Calculations on a neutral Al-site vacancy (V_Al) (site 3 of 3) in trigonal InGa2Al3P6 in P3m1, trigonal (48-atom cell) with r2SCAN+rVV10 yield a theoretical maximum gap around the Fermi energy of 1.292 eV and a theoretical energy gap between occupied and unoccupied states of 0.000 eV.